ZrNiGe in Pnma, ε_[010] = -1%, uniaxial
functional: r2SCAN
longest distance from Zr to its first shell of neighbours: 3.516 Å
mean transverse strain: 0.302 %